{"compound": "ordered Ga₀.₅Al₀.₅N", "space_group": "No. 156", "method": "PW91", "remark": "doubtful: it includes the strain energy of another functional's geometry", "E − E(Pm) [meV per atom]": 3.38}